1. amorphous InGaZnO4 of low density (4.75 g/cm³), O atom (bonded to 1 In, 1 Ga and 1 Zn; to 2 In, 1 Ga and 1 Zn without the defect; 2.39 Å from the defect) at an O vacancy (charge +2; the missing O was bonded to 1 In, 1 Ga and 2 Zn; nearest metals Zn at 2.0 Å, Ga at 2.1 Å, Zn at 2.1 Å, In at 2.9 Å and Zn at 3.1 Å): DFT (r2SCAN) (remark: not checked against measurements; a learned potential made the glass; without the cell's charged background, about 0.2 eV higher per unit of positive charge; with the core hole its sign may differ) initial-state ΔBE(O 1s) vs. the O mean in the defect-free film -0.43 eV, change in the atom's initial-state O 1s binding energy on introducing the defect -0.18 eV